Calculated properties

Compound	System	Theory	Remark	Top optical phonon [cm-1]
inverse perovskite Sr₃SnO	uniaxially strained by +0.8% along [001]	MACE-MPA-0+D3(BJ) (machine-learned potential)	without LO-TO splitting	235